Computed values

* free-standing (101) slab of tetragonal (P42/nmc) ZrO2 with 5 cation layers, indices for (a, b, c) = (3.6, 3.6, 5.2) Å, 1 H2O(ads) per 45 Å² on each side: r2SCAN+rVV10 (remark: not checked against measurements) avg. cation Bader charge, cation layer no. 1 from surface, avg. of both faces 2.67 e, avg. cation Bader charge, cation layer no. 2 from surface, avg. of both faces 2.69 e, avg. cation Bader charge, cation layer no. 3 from surface, avg. of both faces 2.69 e